Computed values

We ran DD-PBE0 on HSE06 geometries on the C-W pair (C_O–W_Hf) in baddeleyite-type HfO2 (charge -2, spin 1, on the O site with 4 Hf at a mean 2.20 Å, about C1 symmetry, nucleus: Hf with 6 O at 2.08 to 2.30 Å and 1 C at 2.10 Å, 3.88 Å from the atom with the most spin) (remark: hardly checked against measurements for such a metal; the isotropic part lacks core polarization) and found that its isotropic hyperfine coupling constant of ¹⁷⁷Hf is 12.3 MHz and its axial part (A∥ − A_iso)/2 of the ¹⁷⁷Hf hyperfine tensor is 1.37 MHz. We ran transition-state theory on HSE06-D3(BJ)//r2SCAN+rVV10 on the ligand transfer O* + MoF6 → O-MoF5* + F*, which hands F to a top Ti atom (originally bonded to 5 O) on (110)-oriented rutile TiO2 with a bare surface (lateral cell area of 1.15 nm²) (remark: not checked against measurements; a barrierless path may exist; sensitive to the slab's thickness) and found that its log10 of the rate in s⁻¹ at which a free site reacts over the barrier with the gas at 1 Torr, 250 °C is 4.3 and its log10 of the rate in s⁻¹ at which a free site reacts over the barrier with the gas at 1 Torr, 350 °C is 3.8. When one Zr atom on free-standing graphene with a 555-777 divacancy is calculated with rev-vdW-DF2 on r2SCAN+rVV10 geometries (remark: the same calculation in r2SCAN+rVV10 missed its lab check), the energy at the top of the pass-through barrier, relative to the atom far from the sheet is -0.33 eV and the transition-state energy for passing through the sheet, relative to an adatom on the pristine sheet is 1.83 eV. When the recoil ejection of WO2 from the surface of (110)-oriented tungsten with 4.7 × 10¹⁴ oxygen atoms/cm² added to its bare surface (outward-normal kick to the whole WO2 group incl. shared ligands, 10 W-W and 4 O-W bonds to the surface, W 1.15 Å below the highest atom, 0.85 nm² cell, 0 K, single trajectory at 14.04 eV recoil, departing fragment = kicked atoms plus ligands still attached, minus any that broke away) is calculated with r2SCAN molecular dynamics, the largest surface-ward force on the departing fragment is 7.92 eV/Å and the rise of the departing fragment at the greatest force is 0.53 Å. When an In atom (with a share of the trapped electrons; neighbours O at 2.13, 2.36, 2.37 and 2.41 Å; nearest metal Zn at 3.17 Å; 2.02 Å from the defect) at an O vacancy (charge 0; the missing O was bonded to 2 In and 1 Zn; nearest metals In at 2.0 Å, Zn at 2.3 Å, In at 2.6 Å, Zn at 2.6 Å and In at 3.0 Å) in amorphous phase of In-Ga-Zn-O with 2:1:3 cation stoichiometry is calculated with DFT (r2SCAN) (remark: a learned potential made the glass; it may ionize in a larger cell), the defect-induced increase in the s-electron population of the atom's sphere is 0.19. We ran DFT (r2SCAN) on Ti dissolved in trigonal V2N (P-31m) (element-rich limits at μ_i = μ_i(pure element) or where a vacancy formation energy reaches zero, other compounds neglected) (remark: not checked against measurements; this route is in doubt) and found that its equilibrium activation energy for diffusion by the interstitial mechanism, relative to its most stable site (V-rich limit) is 6.92 eV and its equilibrium activation energy for diffusion by the interstitial mechanism, relative to its most stable site (N-rich limit) is 8.56 eV. When substitutional Cu on the Al site at the Al-core 30° Shockley partial in cubic AlAs (F-43m) (Burgers vector 1/6⟨112⟩, line along ⟨110⟩, glide plane (111), core structure: glide set, with its core atoms paired along the line, one defect per 16.1 Å of line) is calculated with HSE06 on r2SCAN geometries (remark: not checked against measurements), the lowest-formation-energy charge state in the dislocation core, E_F at midgap is 0.00 e, the equilibrium charge state q in the bulk for E_F = E_VBM + E_g/2 is -1 e, the charge transition level ε(+2/0) at the dislocation core, relative to the bulk VBM is 0.92 eV, the charge transition level ε(+1/0) in the bulk, relative to the VBM is 0.08 eV, the charge transition level ε(0/-1) in the bulk, relative to the VBM is 0.47 eV and the charge transition level ε(-1/-2) in the bulk, relative to the VBM is 1.05 eV. We ran ωB97X-D3(BJ) on the gas-phase ligand exchange Mo(CH2CHCH2)Cp(CO)2 + SiCl4 → MoCpCl(CO)2 + SiCl3CH2CHCH2 and found that its r_Mo–Cl (new bond in product 1) is 2.31 Å, its Mo-Cl Mayer BO (bond formed, product 1) is 0.99, its Hirshfeld atomic charge of molybdenum in product 1 is 0.41 e, its interatomic distance R(Si-C) of the newly created bond in the second product is 1.85 Å, its MBO(Si–C) for the new bond in the second product is 1.10 and its charge on the silicon centre in the second product by Hirshfeld partitioning is 0.36 e.